{"formula": "aluminium", "sg": "No. 225", "case": "Sb replacing Al at the peak of the γ-surface path for a 1/6[11-2] displacement on (111)", "xc": "r2SCAN", "distance from Sb to its nearest atom (on the site nearest the fault plane) [Å]": 2.885, "distance from Sb to its nearest atom (far from the fault) [Å]": 2.906, "relaxation volume (far from the fault) [Å³]": 12.0}
{"formula": "extra Sb atom in organosilicate glass (SiCOH) with one methyl group to each Si", "case": "charge state 0, ground-state site in each structural model, averaged over models", "xc": "r2SCAN", "remark": "this method missed its lab check; the glass is a bond-switching model", "distance from Sb to its nearest atom [Å]": 1.87}
{"formula": "one excess Sb atom in organosilicate low-k dielectric (SiCOH) with 1/4 of bridges as CH2", "case": "charge state 0, ground-state site in each structural model, averaged over models", "xc": "r2SCAN", "remark": "this method missed its lab check; the glass is a bond-switching model", "distance from Sb to its nearest atom [Å]": 1.72}